First-principles data

K2MgGeCl6 in R-3
functional: HSE06
remark: without LO-TO splitting
highest-frequency Γ mode without LO–TO splitting: 270 cm^-1

orthorhombic YLu3Zr2P6 in Amm2, +1.5% isotropic strain within the (010) plane
functional: PET-OMAD-S (machine-learned potential)
remark: without LO-TO splitting
highest-frequency Γ mode without LO–TO splitting: 344 cm^-1

monoclinic SrCaMgSe3 in C2/c
functional: HSE06
remark: doubtful: it includes the strain energy of another functional's geometry
mixing enthalpy with respect to Immm Ca2MgSe3 and Immm Sr2MgSe3: 7.009 meV atom⁻¹

tetragonal TiSi3C4 in P-4m2, at a pressure of 16 GPa
functional: r2SCAN
minimum optical phonon frequency ω_min at the Γ point (imaginary modes negative): 179.5 cm^-1
κ_ph ∥ c at 300 K: 59.59 W m-1 K-1

H2AlCl5 in P1
functional: GW (G0W0 from r2SCAN)
calculated E_g^dir: 8.910 eV

hexagonal Li2Ca2PAs in P-6m2
functional: r2SCAN+D3(BJ)
calculated E_g^dir: 1.910 eV

orthorhombic Al3NPAs in Imm2
functional: PBEsol
m_e*: 0.16 m_0

orthorhombic SrAg2SiS4 in I222
functional: PBEsol
m_e*: 0.26 m_0

tetragonal Ge5Si in I-4m2, (001)-plane biaxial strain: +1.6%, cell clamped out of plane
functional: PBEsol
E_strain: 5.805 meV atom⁻¹
half-trace of the in-plane stress tensor (compression negative): 2.520 GPa

Hf2TiAlC4 in Pmmm
functional: r2SCAN
DOS within ~0.2 eV of E_F: 0.323 states/eV per atom

tetragonal TiMoWAl in P4mm
functional: r2SCAN
300 K lattice-scattering resistivity in the basal plane: 20.15 μΩ-cm
c-axis resistivity due to electron-phonon scattering at 300 K: 59.26 μΩ-cm
electron-phonon coupling strength λ: 0.208
electronic MFP λ_e (T = 300 K): 7.641 nm

monoclinic ZrTiV4Mo6 in C2/m
functional: SevenNet-0 (machine-learned potential)
G_H: 24.44 GPa
Young's modulus (Voigt–Reuss–Hill average): 70.51 GPa
maximum phonon frequency at Γ (simulation cell): 238.9 cm^-1
mixing enthalpy with respect to Cmmm TiV2Mo3 and Cmmm ZrV2Mo3: 7.866 meV atom⁻¹
ν (Hill average): 0.443
longitudinal wave velocity of the polycrystalline aggregate: 5.382 km/s